* bare Cu(111), surface Cu atom (bonded to 9 Cu, and to C of the adsorbate; 0.2 Å above the adsorbate-free surface's top heavy atom; one of 4 alike) beside intact adsorbed Co2(CO)8, coverage 1.14 per nm²: PBEsol ΔSCF on r2SCAN+rVV10 geometries (remark: its lab check passed, but had no case like this; at best metastable, as a reacted form is lower) Cu 2p3/2 core-level binding energy relative to EF (calibrated against one experimental peak) 933.17 eV, Cu 2p3/2 relative binding energy (substrate line set to zero) 0.35 eV